Computed values

HSE06 ΔSCF on r²SCAN+rVV10 geometries gives a C atom (bonded to 3 H and Si; one of 3 alike) of intact adsorbed SiMe4 on clean m-HfO2(001) (coverage 0.95 per nm²) (remark: not checked against measurements; the surface is metastable, as it has a lower form) a core-level C 1s binding-energy shift (relative to C bonded to 3 H and Si in gaseous SiMe4) of -0.05 eV.

r²SCAN ΔSCF on r²SCAN+rVV10 geometries gives a C atom (bonded to 3 F and C; one of 2 alike) of intact adsorbed hexafluoroacetylacetone (enol) on hydroxylated wurtzite ZnO(0001), with 5.6 bridging OH per nm² (coverage 0.92 per nm²) (remark: not checked against measurements; the slab has an unscreened polarization field; a bond of the surface opens) a C 1s BE shift relative to the free Hhfac molecule (C bonded to 3 F and C), 2-atom average of -3.76 eV, an initial-state part of the C 1s shift (relative to C bonded to 3 F and C in gaseous Hhfac, a mean over 2 such atoms) of -2.54 eV and a final-state (screening) part of the C 1s shift (relative to C bonded to 3 F and C in gaseous Hhfac, a mean over 2 such atoms) of -1.22 eV.

PBEsol ΔSCF on r²SCAN+rVV10 geometries predicts that a C atom (bonded to 3 H and N; C-N 1.45 Å) of intact adsorbed Mo(NMe2)4 on clean Mo(110) surface (coverage 0.89 per nm²) (remark: not checked against measurements; partly dissociated, with a bond stretched by over 18%; the hole is probably overscreened in this small cell; a charge-transfer final state, so the main line may lie higher) has a core-level C 1s binding-energy shift (relative to C bonded to 3 H and N in gaseous Mo(NMe2)4, after adding the adsorbate-free surface's work function) of 0.52 eV.

r²SCAN ΔSCF on r²SCAN+rVV10 geometries gives a C atom (bonded to 3 H and Si; one of 3 alike) of intact adsorbed SiMe3(OMe) on clean CoSi2(111) surface with Si–Co–Si trilayer termination (coverage 0.91 per nm²) (remark: not checked against measurements; the hole is probably overscreened in this small cell) a core-level C 1s binding-energy shift (relative to C bonded to 3 H and Si in gaseous SiMe3(OMe), after adding the adsorbate-free surface's work function) of -0.13 eV.

r²SCAN ΔSCF on r²SCAN+rVV10 geometries gives a C atom (bonded to 3 H and Si; C-Si 1.87 Å) of intact adsorbed SiMe3(NMe2) on bare β-Si3N4(10-10) (coverage 0.76 per nm²) (remark: not checked against measurements; a bond of the surface opens) a C 1s core-level shift relative to C bonded to 3 H and one Si in gas-phase SiMe3(NMe2) of 1.15 eV, an initial-state C 1s binding-energy shift vs. C bound to 3 H and Si in gas-phase (dimethylamino)trimethylsilane (DMATMS) of 1.98 eV and a screening part of the carbon 1s core-level shift measured from C with 3 H and one Si as bonded neighbours in SiMe3(NMe2) vapour of -0.83 eV.

r²SCAN ΔSCF on r²SCAN+rVV10 geometries predicts that a C atom (bonded to 3 H and O; C-O 1.40 Å) of intact adsorbed Al(OMe)3 on clean Cu(111) surface (coverage 1.14 per nm²) (remark: not checked against measurements) has a core-level C 1s binding-energy shift (relative to C bonded to 3 H and O in gaseous Al(OMe)3, after adding the adsorbate-free surface's work function) of -1.60 eV, an initial-state part of the C 1s shift (relative to C bonded to 3 H and O in gaseous Al(OMe)3, after adding the adsorbate-free surface's work function) of 0.32 eV and a final-state (screening) part of the C 1s shift (relative to C bonded to 3 H and O in gaseous Al(OMe)3, after adding the adsorbate-free surface's work function) of -1.92 eV.

r²SCAN ΔSCF on r²SCAN+rVV10 geometries predicts that a C atom (in C2H6In; bonded to 3 H and In; one of 2 alike) of reacted InMe3 (split into C2H6In (on O) and C2H6 (with CH3 from the slab, with no bond to the surface)) on (101) surface of α-cristobalite SiO2 with OCH3 at a coverage of 4.9 nm⁻² (coverage 0.61 per nm²) (remark: not checked against measurements; other products may be lower) has a C 1s core-electron binding energy shift (ΔCEBE) from C attached to 3 H and one In in gaseous Me3In of -1.10 eV, a ground-state (initial-state) contribution to the C 1s binding-energy shift relative to C bonded to 3 H and In in gaseous InMe3 of -0.21 eV and a screening contribution to the C 1s binding-energy shift relative to C bonded to 3 H and In in trimethylindium vapour of -0.89 eV.

r²SCAN ΔSCF on r²SCAN+rVV10 geometries predicts that a C atom (bonded to 2 H, N and C; one of 2 alike) of intact adsorbed HNEt2 on Ru(0001) with a quarter monolayer of atomic oxygen adsorbed at hcp hollows in a (2×2) arrangement (coverage 0.99 per nm²) (remark: not checked against measurements) has a core-level C 1s binding-energy shift (relative to C bonded to 2 H, N and C in gaseous HNEt2, after adding the adsorbate-free surface's work function) of -0.61 eV, an initial-state part of the C 1s shift (relative to C bonded to 2 H, N and C in gaseous HNEt2, after adding the adsorbate-free surface's work function) of 1.43 eV and a final-state (screening) part of the C 1s shift (relative to C bonded to 2 H, N and C in gaseous HNEt2, after adding the adsorbate-free surface's work function) of -2.04 eV.